Simulation summary

Q: What does DFT-r2SCAN give for CuFe₃Pd₄ [No. 123]?
A: The occupation n_3d per Fe atom is 6.5, the centroid of the occupied Fe 3d PDOS (EF = 0) is -3.30 eV, the occupation n_4d per Pd atom is 9.4, the centroid of the occupied Pd 4d PDOS (EF = 0) is -3.35 eV, the occupation n_3d per Cu atom is 9.8 and the centroid of the occupied Cu 3d PDOS (EF = 0) is -2.27 eV.

Task: estimate the r²SCAN+rVV10 result for C₄H₁₀O [No. 1].
Answer: occupation n_2p per C atom 3.1, occupied C 2p band centre relative to the VBM -3.70 eV, occupation n_1s per H atom 0.7, occupied H 1s band centre relative to the VBM -4.06 eV, occupation n_2p per O atom 4.8 and occupied O 2p band centre relative to the VBM -3.01 eV

Task: estimate the r²SCAN+rVV10 result for ordered K₁.₅Na₀.₅US₃ [No. 12].
Answer: occupation n_3p per K atom 6.0, centroid of the occupied K 3p PDOS (EF = 0) -14.44 eV, occupation n_6d per U atom 2.4, occupation n_5f per U atom 2.9, centroid of the occupied U 5f PDOS (EF = 0) -1.19 eV and occupation n_3p per S atom 4.7

Q: What does DFT-r2SCAN give for Ag₃Ca₄Li [No. 25]?
A: The occupation n_4d per Ag atom is 9.9 and the centroid of the occupied Ag 4d PDOS (EF = 0) is -5.08 eV.

Q: What does r²SCAN+rVV10 give for CsRbAgSb [Ama2]?
A: The occupation n_5s per Sb atom is 1.7, the occupied Sb 5s band centre relative to the VBM is -7.99 eV, the occupation n_5p per Sb atom is 4.5 and the occupied Sb 5p band centre relative to the VBM is -0.81 eV.

Q: What does DFT-r2SCAN give for LaLiSn₂ [No. 63]?
A: The occupation n_5d per La atom is 2.2, the centroid of the occupied La 5d PDOS (EF = 0) is -2.14 eV, the occupation n_4f per La atom is 0.1, the centroid of the occupied La 4f PDOS (EF = 0) is -1.42 eV, the occupation n_5s per Sn atom is 1.4 and the centroid of the occupied Sn 5s PDOS (EF = 0) is -7.63 eV.

Task: estimate the DFT-r2SCAN result for ScSiZn [No. 194].
Answer: occupation n_3d per Sc atom 2.1, centroid of the occupied Sc 3d PDOS (EF = 0) -2.16 eV, occupation n_3d per Zn atom 9.9, centroid of the occupied Zn 3d PDOS (EF = 0) -8.03 eV, occupation n_3p per Si atom 3.7 and centroid of the occupied Si 3p PDOS (EF = 0) -3.11 eV

Q: What does DFT-r2SCAN give for La₃Ru₂Sn₇ [No. 65]?
A: The occupation n_5s per Sn atom is 1.4, the centroid of the occupied Sn 5s PDOS (EF = 0) is -7.42 eV, the occupation n_5p per Sn atom is 2.5 and the centroid of the occupied Sn 5p PDOS (EF = 0) is -2.64 eV.